{"compound": "CdGeAsSb", "space_group": "Cc", "method": "PET-OMat-S (machine-learned potential)", "volume per atom [Å³ per atom]": 29.5}
{"compound": "LaPt2Cu2", "space_group": "P4/mmm, tetragonal", "method": "r²SCAN", "volume per atom [Å³ per atom]": 18.6}